| crystal | case | functional | remark | result |
|---|---|---|---|---|
| SiOCH, modeled as methylated amorphous SiO2 with 2.8 Si-CH3 and 1.4 OH per nm² | reaction O-H* + Ru(dmbd)(CO)3 → O-Ru(CO)3(dmbd·H)* (Ru(dmbd)(CO)3 = tricarbonyl(2,3-dimethylbutadiene)ruthenium) at a full inhibitor layer of acetic acid (bound by AcOH + OH* → C2H3O2* + H2O; 0.7 per nm²), 1.45 nm² supercell | ωB97M-V//r²SCAN+rVV10 | not checked against measurements; one patch of a glass that a learned potential made; the slab may have a lower form | reaction energy with the products still adsorbed, referenced to the separated reactants 1.43 eV |
| elementary step CH2NH* + * → CH2* + NH* on tetragonal MoSi2(112) with Si termination | - | rev-vdW-DF2 | not checked against measurements | ΔrE for separately adsorbed species -0.66 eV |
| clean Mo(110) surface | reaction thiophene → C4H4S* (with its ring open), 1.12 nm² supercell | RPBE//r²SCAN+rVV10 | not checked against measurements | reaction energy with the products still adsorbed, referenced to the separated reactants -2.59 eV |
| Si(111) with one H bonded to every outermost Si atom | etch step (*Si)SiF3 → *SiF + SiF2(g) (SiF2 leaving; once the site has reacted with 2 HF), 1.15 nm² surface cell | HSE06-D3(BJ)//r²SCAN+rVV10 with a CCSD(T) cluster correction | r2SCAN+rVV10 missed its lab check on desorption | energy of reaction with the products at infinite separation 2.03 eV; E_des of the gaseous product 0.40 eV |
| the reaction Ir(acac)3* → Ir(CH3C(O)CC(CH3)O)(acac)2* + H* on Ir(111) precovered with 15.5 Si per nm² | 1.61 nm² cell, acac: acetylacetonate | RPBE//rev-vdW-DF2 | this method puts whole depositions too far uphill; an adsorbed state may be short-lived | ΔrE for separately adsorbed species 1.28 eV |
| reaction Ru(C2H5)(Cp)* → Ru(C2H5)* + (Cp)* on Ru(0001) | - | RPBE//rev-vdW-DF2 | this method puts whole depositions too far uphill | ΔrE for separately adsorbed species -0.54 eV |
| Ta(CH3)2NCl2* decomposition to Ta(CH3)NCl2* and CH3* over the N-terminated (10-11) facet of epsilon-TaN | - | r²SCAN+rVV10//rev-vdW-DF2 | this method puts whole depositions too far uphill | ΔrE for separately adsorbed species -1.03 eV |
| elementary step *SiCl → *Cl + *Si on W(110) | - | rev-vdW-DF2 | not checked against measurements | ΔrE for separately adsorbed species -0.70 eV |
| reaction Zn(C2H5)(hfac)* → Zn(hfac)* + C2H5* on Cu(111) | hfac: hexafluoroacetylacetonate | RPBE//rev-vdW-DF2 | this method puts whole depositions too far uphill | ΔrE for separately adsorbed species -0.39 eV |
| decomposition of adsorbed CHCO to adsorbed CH and adsorbed CO on the Rh(211) surface | - | optB88-vdW//rev-vdW-DF2 | not checked against measurements | ΔrE for separately adsorbed species -0.80 eV |
| non-crystalline Al2O3 with 7.2 surface OH groups per square nanometer | reaction [C5H7O2]* + MoO2Cl2 → Cl* + [C5H7O2]MoO2Cl* at a full inhibitor layer of acetylacetone (enol) (bound by Hacac + OH* → C5H7O2* + H2O; 3.6 per nm²), 1.11 nm² supercell | HSE06-D3(BJ)//r²SCAN+rVV10 | not checked against measurements; a product has no bond to the surface, and might desorb; one patch of a glass that a learned potential made; the slab has a lower form | reaction energy with the products still adsorbed, referenced to the separated reactants -1.28 eV |
| otherwise bare InP(001)(2×4) mixed-dimer surface | reaction CH3* + H* → CH4(g) (recombinative desorption) at the two atoms of one dimer (In-CH3 and P-H), 2.77 nm² surface cell | rev-vdW-DF2//r²SCAN+rVV10 | not checked against measurements | E_rxn to fully separated products -0.21 eV; surface reaction energy excluding product desorption -0.29 eV; product desorption energy 0.08 eV |
| CHC* → CH* + C* on Ni(111) | - | r²SCAN+rVV10//rev-vdW-DF2 | not checked against measurements | ΔrE for separately adsorbed species 0.66 eV |
| non-crystalline HfO2 with 6.7 surface OH groups per square nanometer | reaction O-H* + Hf(NMe2)4 → O-Hf(NMe2)3* + HNMe2 (Hf(NMe2)4 = tetrakis(dimethylamido)hafnium) at a full inhibitor layer of butanethiol (bound by BuSH + OH* → C4H9S* + H2O; 3.3 per nm²), 1.19 nm² supercell | rev-vdW-DF2//r²SCAN+rVV10 | not checked against measurements; one patch of a glass that a learned potential made | reaction energy with the products still adsorbed, referenced to the separated reactants -0.41 eV; net reaction energy with reactants and products at infinite separation -0.75 eV |
| SiHN(CH3)2* dissociation to SiN(CH3)2* and H* on C54-phase TiSi2(131) with mixed Si/Ti termination (indexed with a < b < c) | - | optB88-vdW//rev-vdW-DF2 | not checked against measurements | ΔrE for separately adsorbed species -0.04 eV |
| elementary step SiIN(C(CH3)(NCH3))(CH3)* → SiI* + Me-amd* on NiSi(111) with mixed Ni/Si termination | Me-amd: N,N'-dimethylacetamidinate | RPBE//rev-vdW-DF2 | not checked against measurements | ΔrE for separately adsorbed species -0.88 eV |
| HfSiO4 with an amorphous structure | reaction Hf-O + H2 → Hf-H + H-O of one molecule with one Hf-O bond, one typical site: 2.24 Å bond, attacked Hf with 6 O neighbors, leaving O with 1 Si and 2 Hf neighbors, angles to the bond 104° and 127° | r²SCAN on r²SCAN+rVV10 geometries | the same calculation in r2SCAN+rVV10 missed its lab check on reaction energies; a learned potential made the glass; other bonds change too; the search is unsure in glasses with a metal; the attacked bond doesn't fully break | energy of the product minus that of the free molecule plus the empty glass 1.53 eV |
| surface reaction C2H4* → CH2CH* + H* on the Si-terminated MnP-type RhSi(011) surface (axes b < a < c) | - | optB88-vdW//rev-vdW-DF2 | not checked against measurements | ΔrE for separately adsorbed species 0.33 eV |
| *CH2C → *CHC + *H on the Co/Si-terminated CoSi(100) facet | - | optB88-vdW//rev-vdW-DF2 | not checked against measurements | ΔrE for separately adsorbed species 0.62 eV |
| the reaction CH3CHC* → CH2CHC* + H* on Si-terminated TaSi2(10-12) | - | r²SCAN+rVV10//rev-vdW-DF2 | not checked against measurements; the surface itself rearranges | ΔrE for separately adsorbed species -0.14 eV |
| *SiHI3 → *SiI3 + *H on t-WSi2(112) (tetragonal phase, Si-terminated) | - | rev-vdW-DF2 | not checked against measurements; a pose with a barely broken bond is lower | ΔrE for separately adsorbed species -1.44 eV |
| Ge(100)-(2×1), with one H on each dimer atom | etch step (*Ge)2(*GeH)GeH + N2O(g) → (*Ge)(*GeH)GeH-O-*Ge + N2(g) (N2O inserting O into the Ge-Ge back bond), 1.28 nm² cell | RPBE//r²SCAN+rVV10 | not checked against measurements; other bonds change too | reaction energy ΔE = E(separated products) − E(separated reactants) -2.01 eV; energy change from the separated reactants to the products as adsorbed, desorption not included -1.90 eV; E_des of the gaseous product -0.10 eV |
| dissociation step *CH3CCH → *CH3C + *CH on the (110) facet of NiAl terminated by both Al and Ni | - | RPBE//rev-vdW-DF2 | not checked against measurements | ΔrE for separately adsorbed species 0.72 eV |
| Si0.5Ge0.5(100)-(2×1), with one F on each dimer atom | etch step (*Si)SiF3 + *Ge-F → *Si + *Ge + SiF4(g) (SiF4 leaving, with a neighbour's F; once the site has reacted with 2 F2), site with one Si initially bonded to three F (1.56, 1.59, 1.60 Å) and one Si (2.34 Å), cell area 1.22 nm² | HSE06-D3(BJ)//r²SCAN+rVV10 | not checked against measurements; one random arrangement of the alloy | E_rxn to the separated products, best site found 0.01 eV; reaction energy excluding product desorption -0.28 eV |
| Al(CH3)2ClI* + Cu* -> Al(CH3)ClI* + Cu(CH3)* step on the Al-terminated θ-CuAl2(001) slab | - | optB88-vdW//rev-vdW-DF2 | this method puts whole depositions too far uphill; the surface itself rearranges | ΔrE for separately adsorbed species -0.05 eV |
| amorphous Si3N4 surface with 4.3 NH2 nm⁻² and 4.3 NH nm⁻² | reaction [C5H7O2]* + HfCl4 → Cl* + [C5H7O2]HfCl3 at a full inhibitor layer of acetylacetone (enol) (bound by Hacac + NH2* → C5H7O2* + NH3; 3.4 per nm²), less one molecule per cell,, 1.16 nm² supercell | r²SCAN+rVV10 | not checked against measurements; its edge-sharing tetrahedra may be unusually reactive; one patch of a glass that a learned potential made; the slab has a lower form | reaction energy with the products still adsorbed, referenced to the separated reactants -0.42 eV |
| the reaction CH2NH* → CHNH* + H* on Hf/N-terminated HfN(100) | - | optB88-vdW//rev-vdW-DF2 | not checked against measurements; the program warned about an electronic state | ΔrE for separately adsorbed species 0.09 eV |
| loss of one F atom from adsorbed SiClF to the surface, forming SiCl* and F*, on Si-terminated NiSi2(111) | - | RPBE//rev-vdW-DF2 | not checked against measurements | ΔrE for separately adsorbed species -0.16 eV |
| the reaction MoO2Br2* → MoO2Br* + Br* on Mo/N-terminated β-Mo2N(001) | - | RPBE//rev-vdW-DF2 | this method puts whole depositions too far uphill | ΔrE for separately adsorbed species 0.13 eV |
| *HCO → *CH + *O on the Al/Rh-terminated RhAl(110) facet | - | rev-vdW-DF2 | not checked against measurements | ΔrE for separately adsorbed species -0.17 eV |
| loss of one Br atom from adsorbed SiBr3I to the surface, forming SiBr2I* and Br*, on Si-terminated Mo3Si(110) | - | RPBE//rev-vdW-DF2 | not checked against measurements | ΔrE for separately adsorbed species -1.39 eV |
| the reaction CH3CCH2* → CH3* + CH2C* on N/Ti-terminated TiN(100) | - | r²SCAN+rVV10//rev-vdW-DF2 | not checked against measurements | ΔrE for separately adsorbed species 0.72 eV |